DFT results

[r²SCAN with HSE06 band edges] parascandolaite (MgKF3), S-on-F substitution (SF) (remark: further charges may be stable): trap level E_t − E_v (+3/+2) = 1.55 eV
[r²SCAN + SOC] intermetallic Fe2Ni2Pd2Pt (C2/m): orbital magnetic moment of iron with spins along the b axis = 0.065 Bohr magnetons, orbital magnetic moment of palladium with spins along the b axis = 0.024 Bohr magnetons, orbital magnetic moment of platinum with spins along the b axis = 0.102 Bohr magnetons, orbital moment μ_L of Fe for spins parallel to [1 0 −0.80] = 0.063 Bohr magnetons, orbital moment μ_L of Ni for spins parallel to [1 0 −0.80] = 0.055 Bohr magnetons
[r²SCAN+rVV10 with HSE06 band edges] BiTeBr/WSeS heterobilayer (remark: this method failed a lab check: barrier for holes): valence band offset E_v(bottom layer) − E_v(top layer) = 0.975 eV
[r²SCAN + SOC] intermetallic Zr3FeZn2 (Cmmm): MCA constant = 0.0097 MJ/m³, anisotropy energy E_ani = 0.0065 meV per magnetic atom
[r²SCAN + SOC] Cu2MnSrBaAs2O2 (I4mm): m_L(Mn) with spins along the c direction = -0.009 Bohr magnetons, m_orb(Mn) for M ∥ a = 0.003 Bohr magnetons
[r²SCAN] intermetallic Ir2Zn3Al8 (Cmmm), iridium-193 Mössbauer spectra: quadrupolar splitting for Ir = -1.75 mm/s, EFG V_zz (Ir) = -10.4 ×10²¹ V/m², (V_xx − V_yy)/V_zz at the Ir site = 0.76
[r²SCAN+rVV10 with HSE06 band edges] film of Y3TaO7 (010) (C2221) on Bi2GeO5 (100) (Cmc21) (remark: this method missed its lab check): conduction band offset E_c(film) − E_c(substrate) = 1.52 eV
[r²SCAN+rVV10] InGaSb2 (001) (P-4m2) [zincblende (100)] grown on GaSb (100) (F-43m), coincidence cell 2: interface separation work (W_sep) = 1.71 J m-2
[HSE] copper iron oxide (Cu2FeO4) (I41/amd): calculated bandgap = 0.60 eV
[r²SCAN] intermetallic LaCu3 (Pnma): width of the hyperbolic frequency range = 0.00 eV
[r²SCAN+rVV10] Tl2Hg2ZrI6 (C2/m): EFG V_zz (Hg) = 3.71 ×10²¹ V/m², (V_xx − V_yy)/V_zz at the Hg site = 0.72, magnitude of C_Q(Hg) = 34.7 MHz, highest zero-field quadrupole resonance frequency of the Hg nuclei = 18.8 MHz
[r²SCAN + SOC] Y2Te4O11 (C2/c), hole transport: Seebeck coefficient α for a doping density of 1e+21/cm³ at 300 K = 87 μV K⁻¹